{"compound": "LaGaSe2", "space_group": "Pm", "method": "HSE06", "computed widest gap in the density of states around EF [eV]": 0.809, "computed highest occupied to lowest unoccupied eigenvalue gap [eV]": 0.809}
{"compound": "monoclinic Ta2WV3C6", "space_group": "C2/m", "system": "point defect Ta(V)^{×} (site 2 of 2), 24-atom cell", "method": "HSE06", "density of states within about 0.4 eV of the Fermi energy [states/eV per atom]": 0.309}
{"compound": "rhombohedral ZnInAsSe", "space_group": "R3m", "method": "HSE06", "mean atomic volume [A^3/atom]": 26.1}
{"compound": "cubic TiMnCo4", "space_group": "F-43m", "system": "point defect Cu(Co), 1 in 16", "method": "r2SCAN", "remark": "doubtful", "density of states within about 0.4 eV of the Fermi energy [states/eV per atom]": 0.848, "degree of spin polarisation around EF [%]": -47.16, "total spin magnetic moment of the cell [μB]": 35.76, "largest on-site spin moment [μB]": 3.795}
{"compound": "monoclinic MnCoNiSe3", "space_group": "P21/m", "system": "freestanding sheet, 2 layers", "method": "rVV10", "remark": "doubtful", "density of states within about 0.2 eV of the Fermi energy [states/eV per atom]": 0.647, "degree of spin polarisation around EF [%]": 25.87, "largest on-site spin moment [μB]": 2.774}
{"compound": "BaRh2F12", "space_group": "P-1", "system": "Cl substituting for F (site 2 of 6), 1 in 24", "method": "r2SCAN", "total spin magnetic moment of the cell [μB]": 8, "largest on-site spin moment [μB]": 1.058}
{"compound": "hexagonal SrMgGa4", "space_group": "P6/mmm", "system": "(11-20) facet, 9.1 Å film", "method": "PBEsol", "surface energy per unit area [J/m^2]": 0.78}
{"compound": "CdHg2Zn2Se5", "space_group": "F222", "system": "As substituting for Se (next to 2 Hg and 2 Zn), 1 in 15", "method": "HSE06", "computed widest gap in the density of states around EF [eV]": 0.746, "computed highest occupied to lowest unoccupied eigenvalue gap [eV]": 0.000}
{"compound": "rhombohedral Ba2AuSi", "space_group": "R3m", "system": "point defect Si(Au)^{×}, 28-atom cell", "method": "PBEsol", "density of states within about 0.4 eV of the Fermi energy [states/eV per atom]": 0.750}
{"compound": "hexagonal KZnP", "space_group": "P-6m2", "system": "(11-20) facet, 6.0 Å film", "method": "PBEsol", "EA [eV]": 2.80}
{"compound": "trigonal Rh2Pt", "space_group": "P-3m1", "system": "point defect V(Pt)^{×}, 27-atom cell, Pt-rich", "method": "r2SCAN", "energy of formation [eV]": 1.24}
{"compound": "tetragonal SrAg2SbAs", "space_group": "P4/nmm", "method": "PBEsol", "softest optical mode frequency at q = 0 (negative if unstable) [1/cm]": 23.70}
{"compound": "21R-SiC", "space_group": "R3m", "system": "Pd substituting for Si (site 7 of 7), 14.3% Pd", "method": "r2SCAN", "computed highest occupied to lowest unoccupied eigenvalue gap [eV]": 0.000}
{"compound": "MgPt2Ga", "space_group": "P63/mmc", "system": "neutral Ga vacancy, 32-atom cell", "method": "HSE06", "density of states within about 0.4 eV of the Fermi energy [states/eV per atom]": 0.306}
{"compound": "tetragonal CaCuPtGe2", "space_group": "I-4m2", "system": "(100) facet, 6.3 Å film", "method": "PBEsol", "remark": "doubtful", "density of states within about 0.2 eV of the Fermi energy [states/eV per atom]": 0.628}
{"compound": "monoclinic PtAgO2", "space_group": "C2/m", "system": "(010) facet, 7.7 Å film", "method": "r2SCAN", "mean distance to the closest neighbouring atom [angstrom]": 2.011, "z_max − z_min of the slab's atomic positions [angstrom]": 6.133, "closest atom–atom distance [angstrom]": 1.930}
{"compound": "monoclinic Sc2CuGe2", "space_group": "C2/m", "method": "rev-vdW-DF2", "remark": "doubtful: it includes the strain energy of another functional's geometry", "E_f [eV/atom]": -0.67}
{"compound": "Cs2NiCl5", "space_group": "I4mm", "system": "neutral Cl vacancy (site 1 of 2), 32-atom cell, from the pure elements", "method": "r2SCAN", "energy of formation [eV]": 1.09}
{"compound": "Ti2PtNiAl2", "space_group": "P-6m2", "system": "(11-20) surface, 6.5 Å film", "method": "PBEsol", "surface energy per unit area [J/m^2]": 2.09}
{"compound": "tetragonal Ta2NbSi2", "space_group": "P4/mbm", "method": "r2SCAN", "lattice parameter a [angstrom]": 6.699, "unit cell dimension c [angstrom]": 3.506, "crystallographic density Dx [g/cc]": 10.79, "mean distance to the closest neighbouring atom [angstrom]": 2.534, "closest atom–atom distance [angstrom]": 2.421}
{"compound": "HfTi2Al2", "system": "slab model of the (100) surface, about 7 Å thick (on the ordered crystal's own axes), with Mg for the outermost Al", "method": "PBEsol", "work function [eV]": 3.74}
{"compound": "VRhNiZn", "space_group": "P4mm", "system": "(110) surface, 5.7 Å film", "method": "r2SCAN", "work function [eV]": 4.73}
{"compound": "triclinic HfZrTiPdNi3As4", "space_group": "P1", "method": "HISS+SOC", "computed highest occupied to lowest unoccupied eigenvalue gap [eV]": 0.000}
{"compound": "tetragonal ScFeC2", "space_group": "P4/nmm", "method": "HSE06", "net magnetization [μ_B/atom]": 0.59}
{"compound": "LN-type zinc metatitanate", "system": "point defect Mg(Zn), 1 in 8", "method": "HSE06", "computed widest gap in the density of states around EF [eV]": 4.612, "computed highest occupied to lowest unoccupied eigenvalue gap [eV]": 4.612, "measured": "undoped ZnTiO3 (R-3): band gap = 3.06 eV"}
{"compound": "orthorhombic CaIrZn2", "space_group": "Cmcm", "method": "PET-OMat-S (machine-learned potential)", "θD^el [K]": 219.9}
{"compound": "monoclinic CuAgZnSiTe4", "space_group": "C2", "method": "PBEsol", "crystallographic density Dx [g/cc]": 5.847, "mean distance to the closest neighbouring atom [angstrom]": 2.574, "mean Cu–neighbor distance (4 nearest neighbors) [angstrom]": 2.531, "mean Ag–neighbor distance (4 nearest neighbors) [angstrom]": 2.703}
{"compound": "tetragonal La2Ni4GeP3", "space_group": "P-4m2", "system": "point defect Sb(Ge), 1 in 4", "method": "HSE06", "density of states within about 0.4 eV of the Fermi energy [states/eV per atom]": 0.379}
{"compound": "Pd6AuZn2", "system": "(010) film, about 11 Å thick ({001} on the underlying tetragonal axes), with Cu for the outermost Pd", "method": "PBEsol", "density of states within about 0.2 eV of the Fermi energy [states/eV per atom]": 0.377}
{"compound": "tetragonal BaCuAlSi2", "space_group": "I-4m2", "system": "point defect Sn(Si), 1 in 10", "method": "r2SCAN", "density of states within about 0.4 eV of the Fermi energy [states/eV per atom]": 0.235}
{"compound": "orthorhombic potassium calcium chloride", "space_group": "Cmcm", "method": "HSE06", "computed widest gap in the density of states around EF [eV]": 6.836, "computed highest occupied to lowest unoccupied eigenvalue gap [eV]": 6.836}
{"compound": "orthorhombic strontium arsenide", "space_group": "Immm", "system": "(100) facet, 9.1 Å film", "method": "CHGNet 0.3.0 (machine-learned potential)", "surface energy per unit area [J/m^2]": 0.57}